Computed values

compound  symmetry  case  method  remark  Eb of interstitial S to the vacancy (no ZPE, Eb > 0 for attraction) [eV]  energy released when the vacancy captures an interstitial S atom (positive if exothermic, with r²SCAN zero-point correction) [eV]
Ru₂Al₃  No. 139  V_Al–S complex, the lowest of the inequivalent Al sites, S next to 4 Ru and 5 Al  RPBE on rescaled r²SCAN geometries  not checked against measurements  4.29  4.31